Formula, Symmetry, Theory, Formation energy from the elements [eV/atom]
Ag2BeSiTe4, I-4, HSE06 hybrid DFT, -0.3
SrCdO2, P3m1, r2SCAN meta-GGA, -2.0
TiW2O8, Cm, r2SCAN+U, -2.4
OsBeGe, P4/nmm, r2SCAN meta-GGA, -0.1
K2HfTe2Cl, P-3m1, r2SCAN+rVV10, -1.5
VNiB, Pnma, r2SCAN meta-GGA, -0.6
Cs2SnTe4, C2, r2SCAN+rVV10, -0.7
LaBiHf2O7, P43, r2SCAN meta-GGA, -3.2